Simulation summary

PBE+D3(BJ) gives SnCdO2 [P4/nmm, #129] a D_calc of 6.729 g/cm³, an average nearest-neighbor distance ⟨d_NN⟩ of 2.241 Å, a unit cell dimension a of 4.053 Å and an avg. NN distance at the Cd site (4 neighbors) of 2.224 Å.